Simulation summary

| crystal | symmetry | theory | result |
|---|---|---|---|
| orthorhombic SBr₄ | Ama2 | r2SCAN+rVV10 | electrons per atom (filled shells, S 3p) 3.8; electrons per atom (filled shells, Br 4p) 5.1; band centre from the valence band top (filled shells, Br 4p) -1.97 eV |
| LaNiZn2Ga | P4/mmm | r2SCAN | electrons per atom (filled shells, Zn 3d) 10; band centre from the Fermi level (filled shells, Zn 3d) -7.32 eV; electrons per atom (filled shells, Ga 4s) 1.3; band centre from the Fermi level (filled shells, Ga 4s) -6.46 eV; electrons per atom (filled shells, Ga 4p) 2.5; band centre from the Fermi level (filled shells, Ga 4p) -2.72 eV |